Calculated properties

## orthorhombic W₂C(101)/tetragonal Zr₃GeO₈(101)
r2SCAN+rVV10 results
remark: this method failed a lab check: work of separation
interfacial work of separation: 2.24 J m⁻²

## fcc Pd(100)/1:2 ordered perovskite Ba₃MgNb₂O₉(011̄1)
r2SCAN+rVV10 results
remark: this method failed a lab check: work of separation
interfacial work of separation: 1.83 J m⁻²

## fcc Ni(100)/tetragonal Sr₃Ti₂O₇(001)
r2SCAN+rVV10 results
remark: this method failed a lab check: work of separation
interfacial work of separation: 1.23 J m⁻²

## cubic TiPtGe(100)/orthorhombic RuAs₂(101)
r2SCAN+rVV10 results
interfacial work of separation: 2.72 J m⁻²
shortest film–substrate distance: 2.51 Å
dipole-induced potential shift at the interface: -0.35 eV